DFT results

[PBE] PrSiB3 in Pmmm, spin-unpolarized: density = 5.04 g/cm³, states at Fermi level = 0.26 per eV per atom
[PBE] Sr2Pt in Pa-3: density = 5.79 g/cm³, energy above competing phases = 28 meV/atom, cohesive energy = 3.56 eV/atom, states at Fermi level = 0.35 per eV per atom
[BEEF-vdW] ThNiSi in I41md: density = 8.99 g/cm³, states at Fermi level = 0.94 per eV per atom
[r2SCAN] Li3Ti4F18 in R-3: density = 2.23 g/cm³, energy above competing phases = 42 meV/atom, cohesive energy = 5.09 eV/atom
[r2SCAN+rVV10] SrLu2O2F4 in Pm: density = 8.34 g/cm³, energy above competing phases = 170 meV/atom, cohesive energy = 6.32 eV/atom
[r2SCAN] NaMnGeF7 in Pnn2: density = 3.71 g/cm³, energy above competing phases = 46 meV/atom, cohesive energy = 4.25 eV/atom
[r2SCAN] Zn2AlSn5 in P-1: density = 5.52 g/cm³, energy above competing phases = 45 meV/atom, cohesive energy = 2.81 eV/atom, states at Fermi level = 0.14 per eV per atom
[r2SCAN] Zr6Ti7B16 in P-3m1: density = 5.41 g/cm³, energy above competing phases = 42 meV/atom, cohesive energy = 6.61 eV/atom, states at Fermi level = 0.34 per eV per atom
[r2SCAN+U] FeAsO4 in Cmcm: density = 4.62 g/cm³, energy above competing phases = -29 meV/atom [expt.: FeAsO4 (monoclinic, P21/c): density 4.32 g/cm³ (single crystal, specific gravity)]
[r2SCAN] ZnZr(BO3)2 in R-3: density = 4.59 g/cm³, energy above competing phases = 48 meV/atom, cohesive energy = 6.38 eV/atom
[r2SCAN] Na2SiAs2 in Ibam: density = 3.11 g/cm³, energy above competing phases = -42 meV/atom, cohesive energy = 2.99 eV/atom
[r2SCAN] Na2CaAl2Si2B12 in I4/mmm, spin-unpolarized: density = 2.31 g/cm³, cohesive energy = 5.27 eV/atom, states at Fermi level = 0.08 per eV per atom
[r2SCAN] BaMnO2 in P3121: density = 5.51 g/cm³, energy above competing phases = -15 meV/atom, cohesive energy = 5.16 eV/atom
[r2SCAN] AlOCl in Pmmn: density = 2.83 g/cm³, energy above competing phases = -1 meV/atom, cohesive energy = 5.21 eV/atom [expt.: density 2.6 g/cm³ (powder, X-ray density, X-ray diffraction)]
[r2SCAN+rVV10] PdCl2 in C2/m: density = 4.31 g/cm³, cohesive energy = 3.03 eV/atom [expt.: PdCl2 (orthorhombic, Pnnm): density 4 g/cm³ (291 K); PdCl2 (phase not stated): cohesive energy 2.83 eV per atom (heats of formation)]
[r2SCAN+rVV10] LiOH·H2O in C2/m: density = 1.59 g/cm³, energy above competing phases = -20 meV/atom, cohesive energy = 3.78 eV/atom [expt.: density 1510 kg/m³ (monoclinic, 298 K)]
[r2SCAN+U] SrLaCoFeO6 in R-3: density = 6.35 g/cm³, energy above competing phases = -3 meV/atom
[r2SCAN+rVV10] Sr2Cr(BO3)2 in C2/m: density = 4.41 g/cm³, cohesive energy = 6.25 eV/atom
[r2SCAN+rVV10] CsKGe2Cl6 in Fm-3m: density = 3.12 g/cm³, energy above competing phases = 51 meV/atom, cohesive energy = 3.29 eV/atom
[r2SCAN] Sr2CrUO6 in P21/c: density = 6.91 g/cm³, cohesive energy = 6.18 eV/atom
[r2SCAN+U] NiMn2F6 in C2/m: density = 4.51 g/cm³, energy above competing phases = 32 meV/atom
[PBE] Nd2MgGe2 in P4/mbm: density = 6.17 g/cm³, energy above competing phases = -28 meV/atom, states at Fermi level = 0.40 per eV per atom
[r2SCAN] LiTi4CrBi2 in I4/mcm: density = 7.34 g/cm³, energy above competing phases = 9 meV/atom, cohesive energy = 3.81 eV/atom, states at Fermi level = 0.29 per eV per atom
[vdW-DF-cx] Mg(BH4)2 in P-3m1: density = 0.85 g/cm³, energy above competing phases = 106 meV/atom [expt.: Mg(BH4)2 (γ, Ia-3d): density 0.5431 g/cm³]
[r2SCAN] Th3Ru2PtAl3 in P-62m: density = 10.58 g/cm³, cohesive energy = 6.05 eV/atom, states at Fermi level = 0.549 per eV per atom
[r2SCAN] K2Tl4(CO3)3 in Cm: density = 5.21 g/cm³, energy above competing phases = 26 meV/atom, cohesive energy = 4.68 eV/atom
[PBE] LiBSe2 in I-42d: density = 4.05 g/cm³, energy above competing phases = -3 meV/atom, cohesive energy = 3.84 eV/atom
[r2SCAN] Ti2RuAl in Fm-3m: density = 6.14 g/cm³, cohesive energy = 5.29 eV/atom, states at Fermi level = 0.933 per eV per atom
[r2SCAN+rVV10] KMn4BiAs2 in P4mm: density = 5.55 g/cm³, energy above competing phases = 14 meV/atom, cohesive energy = 3.34 eV/atom
[r2SCAN] YRu2Ge2 in I4/mmm: density = 8.21 g/cm³, energy above competing phases = -91 meV/atom, cohesive energy = 5.60 eV/atom, states at Fermi level = 0.43 per eV per atom
[r2SCAN] K4CuF6 in I4/mmm: density = 3.01 g/cm³, energy above competing phases = 24 meV/atom, cohesive energy = 3.81 eV/atom, states at Fermi level = 0.10 per eV per atom
[r2SCAN+rVV10] La2I3 in C2/m: density = 5.42 g/cm³, energy above competing phases = 91 meV/atom, cohesive energy = 3.98 eV/atom